bare β-Si3N4(0001), etch step *NH + HCl(g) → Cl (on 1 Si) + *NH-H (HCl splitting its H-Cl bond; once the site has reacted with 1 HCl), 1.50 nm² cell by r2SCAN+rVV10 (remark: the surface is metastable, as it has a lower form) → slab valence band maximum (VBM) including surface states, relative to vacuum, before reaction -6.16 eV, energy of the lowest unoccupied state of the initial slab, referenced to vacuum -3.36 eV, μ⊥(products adsorbed) − μ⊥(initial surface) per cell, positive toward the vacuum -0.04 e Å
GaN, complex of substitutional magnesium on the gallium site and a vacant gallium site, q = -1, S = 3/2, approximately C1 symmetry by DD-PBE0 on HSE06 geometries → net unpaired spin on all gallium atoms combined -0.03 electrons, net unpaired spin on all magnesium atoms combined 0.00 electrons, net unpaired spin on all nitrogen atoms combined 3.02 electrons
P21/c-phase Hf0.5Zr0.5O2 with 3.12% of cation sites Gd, 3.12% of cation sites Ga and 1.56% of O sites vacant to compensate charge, no applied stress, one SQS realization with cell contents Hf15Zr15GdGaO63 by HSE06 (remark: not checked against measurements; 4f levels left out) → calculated electronic band gap (counting any defect levels) 5.3 eV
gas-phase reaction Ir(acac)(cod) + H2 → IrH(cod) + Hacac, acac: acetylacetonato, cod: 1,5-cyclooctadiene by transition-state theory on ωB97M(2)//ωB97M-V (remark: not checked against measurements; the saddle lies below the separated products; oxidative addition wasn't searched) → base-10 logarithm of the per-molecule reaction rate in s⁻¹ at 200 °C and p(co-reactant) = 100 Pa -11.2, base-10 logarithm of the per-molecule reaction rate in s⁻¹ at 300 °C and p(co-reactant) = 100 Pa -7.3, base-10 logarithm of the per-molecule reaction rate in s⁻¹ at 400 °C and p(co-reactant) = 100 Pa -4.6
bare Mo(110) surface, reaction Ru(EtCp)2 → C14H17Ru* + H* (by C-H scission; Ru(EtCp)2 = bis(ethylcyclopentadienyl)ruthenium) at a full inhibitor layer of butylphosphonic acid (bound by BuPO3H2 → PC4H10O3* + ½ H2; 5.9 per nm²), 1.54 nm² of surface per supercell by optB88-vdW//r2SCAN+rVV10 (remark: not checked against measurements; a surface atom is drawn up, over an unknown barrier; an inhibitor lifts off the surface, over an unknown barrier; from a constrained structure, not a true saddle; includes a rearrangement of the surface; its electronic state is in doubt; the inhibitors move aside, over an unknown barrier) → energy of the transition state with respect to the separated reactants 8.42 eV, activation barrier from the adsorbed state 9.11 eV, ΔETS, inhibited minus uninhibited surface, each at its best site 10.91 eV
Ga2O3 in the amorphous state, O atom (neighbours Ga at 1.87 Å (which has 4 O), Ga at 1.89 Å (5 O), Ga at 2.07 Å (6 O), Ga at 2.32 Å (5 O)), defect-free, melt-quenched sample 4, broadened by 1 eV, energy scale aligned to the experimental peak of ZnO by LAK with a full core hole on r2SCAN geometries (remark: not checked against measurements; a learned potential made the glass) → maximum cross-section σ_max of the 1st of 3 O K-edge absorption peaks 1.24 Mb, O K-edge XAS peak cross-section (peak 2 of 3) 0.75 Mb, peak absorption cross section σ_peak at the oxygen K edge (3rd peak out of 3) 0.83 Mb
gas-phase dissociation RuCpMe⁻ → RuCp⁻ + CH3 by ωB97M-V//ωB97X-D3(BJ) (remark: not checked against measurements; a ground state's spin is unsure) → dissociation energy at 0 K 2.79 eV
amorphous SiO2 with 4.1 OH per nm², etch step (*O)SiF3 + H2(g) → *OH + SiHF3(g) (H2 breaking the last Si-O back bond; once the site has reacted with 2 HF), at the Si that starts bonded to F at 1.56, F at 1.57, F at 1.57 and O at 1.60 Å, whose 1.60 Å bond breaks, 1.45 nm² cell by HSE06-D3(BJ)//r2SCAN+rVV10 with a CCSD(T) cluster correction (remark: not checked against measurements; a better way to the gas may need less; one patch of a glass that a learned potential made; one site of one small amorphous model; the surface is metastable, as it has a lower form) → energy required to desorb the volatile reaction product 0.42 eV
antipolar Pbca-HfO2 with 9.38% of the host cations replaced by calcium and 4.69% of the oxygen sites left vacant to compensate, no applied stress, one SQS realization with cell contents Hf29Ca3O61 by r2SCAN+rVV10 → mean Bader net atomic charge on calcium 1.59 e, mean Bader net atomic charge on hafnium 2.72 e, mean Bader net atomic charge on oxygen -1.37 e
gas-phase dissociative electron attachment e⁻ + Si(SiMe3)Cl2 → Si(SiMe3)Cl + Cl⁻ by r2SCAN-D4//ωB97X-D3(BJ) (remark: not checked against measurements) → thermodynamic threshold energy at 0 K 0.49 eV
low-density a-InGaZnO4 model with ρ = 5.24 g·cm⁻³, O atom (bonded to 1 In, 1 Ga and 2 Zn; 3.50 Å from the defect) at interstitial H (charge -1; as H on metal; nearest metals In at 1.8 Å, In at 2.9 Å, Zn at 3.3 Å, In at 3.4 Å and Zn at 3.5 Å) by LAK on r2SCAN geometries (remark: such values missed their lab check; a learned potential made the glass; usually not the lowest form at this charge) → C_Q(¹⁷O) 1.38 MHz
the gas-phase dissociative electron attachment e⁻ + ZrHCl → ZrCl + H⁻ by CCSD(T)//ωB97X-D3(BJ) (remark: not checked against measurements; a ground state's spin is unsure) → thermodynamic threshold energy at 0 K 2.45 eV
zb-GaN:Li,Zr with Li on 4.17% and Zr on 8.33% of cation sites, no applied stress, one SQS realization with cell contents Ga42Zr4Li2N48 by HSE06 on r2SCAN+rVV10 geometries (remark: not checked against measurements) → energy difference from the wurtzite phase, E − E_wurtzite 56.2 meV per formula unit
the reaction cyclo[C(C(C)(CH2))CHCHC(CH2)CHCH]* → cyclo[C(C(C)(CH))CHCHC(CH2)CHCH]* + H* on Ru(0001) by rev-vdW-DF2 (remark: this method missed its lab check) → activation energy from the adsorbed reactant 0.72 eV
gaseous Ta(CF3)Cl4, name: tetrachloro(trifluoromethyl)tantalum by binary-encounter-Bethe (BEB) theory on Hartree-Fock orbitals with an ωB97M-V threshold (remark: not checked against measurements; Hartree-Fock's electronic state may differ from DFT's) → electron-impact TICS at 12 eV 0.0854 Å², electron-impact TICS at 15 eV 0.977 Å², electron-impact TICS at 20 eV 4.71 Å², electron-impact TICS at 30 eV 10.8 Å², electron-impact TICS at 50 eV 16.6 Å², electron-impact TICS at 70 eV 18.3 Å²
gaseous BiF5, name: bismuth pentafluoride by CCSD(T)//ωB97X-D3(BJ) (remark: not checked against measurements) → ionization energy without geometry relaxation 15.25 eV, adiabatic ionization energy (AIE) 13.57 eV, electron affinity at the fixed neutral geometry 3.34 eV, electron affinity E(optimized neutral) − E(optimized anion) 4.24 eV, vertical photodetachment energy of the anion 4.99 eV
antipolar Pbca-Hf0.5Zr0.5O2 with 3.12% of the host cations replaced by magnesium and 1.56% of the oxygen sites left vacant to compensate, epitaxial constraint: polar phase (111), biaxial strain -2%, orientation of lowest energy for this phase, 1 SQS, Zr16Hf15MgO63 by HSE06 on r2SCAN+rVV10 geometries (remark: not checked against measurements) → highest occupied state relative to that of the polar Pca2_1 film (anion alignment) -0.12 eV, CBM relative to the polar Pca21 film's CBM, anion-aligned 0.09 eV
the gas-phase dissociative ionization e⁻ + MoCp(CO)2(NO) → MoCp(CO)2⁺ + NO + 2 e⁻ by PBE0-D3(BJ)//ωB97X-D3(BJ) (remark: not checked against measurements; a ground state's spin is unsure) → thermodynamic threshold energy at 0 K 10.37 eV
gas-phase reaction of Pt(CH3)2 with CH3OH giving the oxidative-addition product PtH(CH3O)(CH3)2 by transition-state theory with Eckart tunneling on ωB97M-V//ωB97X-D3(BJ) (remark: this method missed its lab check on rates; may be far slower at low pressure) → log10 of the high-pressure-limit rate constant (cm³ molecule⁻¹ s⁻¹) at 100 °C -24.4, log10 of the high-pressure-limit rate constant (cm³ molecule⁻¹ s⁻¹) at 200 °C -22.2, log10 of the high-pressure-limit rate constant (cm³ molecule⁻¹ s⁻¹) at 300 °C -20.8, log10 of the high-pressure-limit rate constant (cm³ molecule⁻¹ s⁻¹) at 400 °C -19.7
Cl substituting for Al at the NiAl(110)/Si-terminated 3C-SiC(111) coincidence interface, 1.16 nm² of interface per solute atom, surface cell ratio 10:14, relative rotation 10.9°, residual SiC strain 1.4% / -0.6% by PBEsol (remark: not checked against measurements; an idealized interface, with no sites tried inside the SiC) → E_seg,min (from a substitutional site in bulk NiAl, negative if bound) -2.41 eV
12.5 cat.% Al + 6.25 cat.% Ce co-doped tetragonal Hf0.5Zr0.5O2 (P42/nmc) with compensating O vacancies on 3.12% of O sites, no applied stress, one SQS realization with cell contents Hf13Zr13Al4Ce2O62 by LDA (remark: not checked against measurements; the tetragonal cell is distorted, and is tetragonal only on average) → mean electronic dielectric constant 5.22
4H-SiC, complex of substitutional boron on the carbon site and substitutional boron on the carbon site, ground-state configuration in each charge state by r2SCAN (remark: not checked against measurements) → minimum principal component of the elastic dipole tensor for q = 0 (positive = expansive) -4.6 eV, intermediate eigenvalue of the elastic dipole tensor in charge state 0 (positive for lattice expansion) 20.9 eV, highest principal component of the elastic dipole tensor, P_max (charge state 0, positive for expansion of the host) 21.7 eV
the gas-phase dissociative ionization e⁻ + WH2F2 → WH2F⁺ + F + 2 e⁻ by PBE0-D3(BJ)//ωB97X-D3(BJ) (remark: not checked against measurements; a ground state's spin is unsure) → thermodynamic threshold energy at 0 K 14.22 eV
ZnO, Zn vacancy, defects of charge -2, no scattering by free electrons or holes, mean over crystal directions by HSE06 (partly with r2SCAN force constants) + T-matrix and Boltzmann transport (remark: the same calculation in r2SCAN missed its lab check on dopants that give free carriers; the defect's scattering is probably a little low; a lower structure may have been missed; this charge state may not be the stable one; rough, as an atom is too loosely held to be harmonic) → threshold defect concentration (10% decrease in lattice thermal conductivity κ_lat, 300 K) 6.3e+18 per cm³, threshold defect concentration (50% decrease in lattice thermal conductivity κ_lat, 300 K) 8.9e+19 per cm³